MoS2Se2Ta (Pmc21, No. 26), sheet, 2-layer by r2SCAN+D3(BJ) → DOS within ~0.2 eV of E_F 0.459 states/eV per atom
HfIn2 (P4/mmm, No. 123), mercury substituting for indium, 1 in every 16 substituted by r2SCAN+D3(BJ)-ATM+SOC → DOS within ~0.4 eV of E_F 0.661 states/eV per atom
Mo5N3W (P3m1, No. 156), neutral molybdenum vacancy (site 1 of 5), supercell of 36 atoms by BEEF-vdW → DOS within ~0.4 eV of E_F 0.614 states/eV per atom
Co (Fm-3m, No. 225), substitutional indium dopant, 1 in every 27 substituted by MS-B86bl (remark: doubtful: it includes the strain energy of another functional's geometry) → energy of substitution 1.11 eV